DFT results

## ordered In₀.₅Ga₀.₅At₃ [C2, no. 5]
vdW-DF-cx results
remark: doubtful: it includes the strain energy of another functional's geometry
energy of mixing from InAt3 and GaAt3 in the C2/m structure: 4.130 meV/atom

## AgZn2InO4 [I-42m]
SevenNet-0 (machine-learned potential) results
bulk modulus: 107 GPa

## CdZn2STe2 [I-4m2]
Stillinger-Weber (force field) results
lowest optical phonon at the zone centre (negative if imaginary): 71.01 cm⁻¹

## ordered Rb₂S₀.₅Se₀.₅ [P4/mmm, no. 123]
MS2 results
theoretical smallest direct gap: 2.307 eV

## ordered Cd₀.₂₅Zn₀.₇₅S [P-4m2, no. 115]
PET-MAD-S 1.6 (machine-learned potential) results
remark: without LO-TO splitting
top optical phonon: 326 cm-1

## TaPt [P4/nmm, no. 129]
r²SCAN+D3(BJ) results
volume: 16.5 Å³/atom

## AuAgIn4 [P4/mmm]
PBEsol+D3 results
density of states within about 0.4 eV of the Fermi level: 0.340 states/eV per atom

## NaZrS₂ [R-3m, no. 166]
HSE results
volume: 19.7 Å³/atom

## Zr₅Ru₃ [P4/mmm, no. 123], -2.25% [110] uniaxial strain, lateral dimensions fixed
CHGNet 0.3.0 (machine-learned potential) results
lowest optical phonon at the zone centre (negative if imaginary): 33.12 cm⁻¹

## CsH₂I [Pmmn, no. 59]
r²SCAN results
theoretical band gap: 4.89 eV

## Ti₈In [I4/mmm, no. 139]
r²SCAN results
volume: 17.7 Å³/atom

## rhombohedral antimony, (10-10) in-plane biaxial strain of +1.5%
GGA-PBEsol results
lowest optical phonon at the zone centre (negative if imaginary): 89.89 cm⁻¹